Computed values

In experiments on MgGeP2 (sphalerite, F-43m), the band gap is 2.0 eV. At the DD-r2SCANH with spin-orbit coupling level, MgGeP2 (I-42d) shows a computed energy band gap of 2.25 eV.

At the HSE06 level, BiAg$_{2}$YSe$_{4}$ (No. 156) shows a computed energy band gap of 1.14 eV.

According to HSE06, MoB$_{2}$O$_{6}$ (No. 3) has a computed energy band gap of 3.57 eV.

According to r2SCAN+rVV10, TiTaTe4 (P2/c) has a computed energy band gap of 0.00 eV.